Ag₈Ge (space group I4/mmm, No. 139) by HSE12 → V/N 18 Å³ per atom
chalcopyrite CuBSe₂ by vdW-DF-cx → calculated band gap 1.4 eV
CsMg4SbAs2 (space group P4/mmm) by DSH → calculated lowest direct band-gap energy E_dir 1.810 eV
Rh₂Ga₂Sn (space group P3̄m1, No. 164) by rev-vdW-DF2 → V/N 17 Å³ per atom
C₃₄H₄₄ (space group P1̄, No. 2), at 1 gigapascals by vdW-DF2 → calculated band gap 1.5 eV
TiV₂TaC₄ (space group P2/m, No. 10) by PBEsol → DOS within ~0.2 eV of E_F 0.439 states/eV per atom
LaNiO₆Br (space group P312, No. 149), keeping the LaNiO₆I lattice by HSE06 → calculated band gap 2.9 eV
Pd₂Co₃In₃ (space group P6̄2m, No. 189) by r2SCAN → net magnetic moment μ 0.6 μ_B/atom
Ca₂Ti₂SnO₈ (space group C2/m, No. 12) by LC-ωPBE → V/N 13 Å³ per atom
FeCo₅Ga₄ (space group P4/mmm, No. 123), ε_biax = +0.8% in the (100) plane by PBEsol → DOS within ~0.2 eV of E_F 0.542 states/eV per atom, spin polarization ratio near the Fermi energy 11.79 %, largest local magnetic moment (spin contribution) 2.774 Bohr magnetons, strain energy per atom 0.887 meV atom⁻¹, mean in-plane normal stress in the tension-positive convention 1.749 GPa
KTlI₂ (space group R3̄m, No. 166), at 6 gigapascals by PBEsol → CBM effective mass 0.70 m_e
Hf2S3Se (space group C2/m) by PET-MAD-S 1.6+D3(BJ) (machine-learned potential) → heat of formation -1.8 eV/atom
Ta₂V₃W (space group R3̄m, No. 166), (112̄0) plane strained biaxially by +2%, remaining dimensions unchanged by HISS+SOC → calculated band gap 0.0 eV
Nb₄Ga₃ (space group I4/mmm, No. 139) by PBEsol+DMFT → maximum long-time d-shell magnetic moment in the paramagnetic phase 0.134 Bohr magnetons, largest instantaneous d-shell moment m_inst 1.745 Bohr magnetons, m*/m_band 1.105
ordered AcLa₂O₄I₀.₅Br₀.₅ (space group I4/mmm, No. 139) by r2SCAN → V/N 21 Å³ per atom
ordered La₄WTe₂Se₀.₅S₀.₅ (space group C2/m, No. 12) by PET-OMat-S (machine-learned potential) → V/N 32 Å³ per atom
Mo₂WPd₃AlGe₂ (space group Pm, No. 6) by HSE06 → DOS within ~0.2 eV of E_F 0.476 states/eV per atom
NpRh₂Ge₂ (space group I4/mmm, No. 139) by AM05 → net magnetic moment μ 0.8 μ_B/atom
wurtzite ZnS (space group P63mc), -3% biaxial strain in the (11-20) plane by PBEsol → calculated band gap 2.2 eV [lab value: unstrained ZnS (2H, P63mc): band gap 3.91 eV (2 K, gap at Gamma)]
V6Ni3Pt (space group Amm2), at 12 GPa by OFR2 → DOS within ~0.2 eV of E_F 0.914 states/eV per atom
BaLaCuS2Se (space group Cmcm) by SevenNet-l3i5 (machine-learned potential) → wavenumber of the lowest-lying optical phonon at the Brillouin zone centre (negative if imaginary) 27.27 cm-1
CdZnSe2 (space group P3m1), -1.2% biaxial strain in the (0001) plane by Stillinger-Weber (force field) → wavenumber of the lowest-lying optical phonon at the Brillouin zone centre (negative if imaginary) 74.74 cm-1
C11H20N2O3 (space group P1) by rVV10 (remark: doubtful: the cell isn't fully relaxed) → CBM effective mass 3.08 m_e
MgSnF₆ (space group Fm3̄m, No. 225) by LDA+U (remark: doubtful) → hole effective mass (harmonic mean over directions) 2.720 m_e
Na₂SrMnP₂O₈ (space group P3̄m1, No. 164), keeping the Na₂BaMnP₂O₈ lattice by PBEsol (remark: doubtful) → hole effective mass (harmonic mean over directions) 3.385 m_e
Zn₆CTeCl₆ (space group P4/mmm, No. 123) by r2SCAN → DOS within ~0.4 eV of E_F 0.169 states/eV per atom
Ge₃S₂Te₄ (space group P3m1, No. 156), at 4 gigapascals by HSE06 → calculated band gap 0.0 eV
Ag2CdSnSe4 (space group I-4) by SCAN+rVV10 (remark: doubtful: it includes the strain energy of another functional's geometry) → energy relative to the I4̄2m ordering -6.846 meV atom⁻¹
CoPtNi₃Al₅ (space group I4mm, No. 107) by MACE-MPA-0 (machine-learned potential) → heat of formation -0.7 eV/atom
AuPbSeF (space group P4/nmm, No. 129) by PBEsol → V/N 19 Å³ per atom
ordered Cd₀.₂₅Hg₀.₂₅Zn₀.₅S (space group I4̄2m, No. 121), uniaxial [001] strain of -1% by HSE06 → calculated band gap 2.1 eV
FeAu2In (space group Pmmm) by PBEsol → V/N 17 Å³ per atom